DFT results

compound, space group, functional, density of electronic states g(E) within roughly 0.4 eV on either side of the Fermi level [states/eV per atom]
Nb2Ti3C5, R-3m, r2SCAN meta-GGA, 0.281